Calculated properties

With DFT-r2SCAN, we obtain for PbSi5 (P3m1) a volume of 23 Å3/atom.

Calculations on Ga3YN4 (Amm2) with DFT-PBEsol yield a volume of 13 Å3/atom.

With PBE+D3(BJ), we obtain for CaSn<sub>2</sub>ZnO<sub>4</sub> (P4mm, no. 99) a volume of 15 Å3/atom.

Calculations on Na<sub>4</sub>Au<sub>3</sub> (Cmmm, no. 65) (biaxial ε<sub>∥</sub> = -0.5%, (001) plane) with DFT-PBEsol yield a volume of 20 Å3/atom.